Calculated properties

According to DD-PBE0 on HSE06 geometries, tantalum at the hafnium position paired with an oxygen self-interstitial in ordered Hf₀.₅Zr₀.₅O₂ (Pc, No. 7) (polar orthorhombic phase, Hf and Zr in alternate (001) planes, charge -2, spin 1/2, about C1 symmetry, nucleus: Zr with 7 O at 2.03 to 2.30 Å, 3.42 Å from the atom with the most spin) (remark: hardly checked against measurements for such a metal; the isotropic part is numerically unsure by about 3 MHz; the isotropic part lacks core polarization) has an isotropic ⁹¹Zr HFCC of -3.75 MHz. At the DD-PBE0 on HSE06 geometries level, Y on Zr's site next to interstitial H in monoclinic ZrO2 (P21/c) (charge -1, spin 1/2, about C1 symmetry, nucleus: Zr with 7 O at 2.14 to 2.26 Å and 1 H at 2.35 Å, with the most spin) (remark: hardly checked against measurements for such a metal; this charge is never the stable one; much of the isotropic part may be the PAW potential's error; the isotropic part is numerically unsure by about 3 MHz; the orbital term is left out, and may be large; the isotropic part lacks core polarization) shows an isotropic ⁹¹Zr HFCC of 59.2 MHz.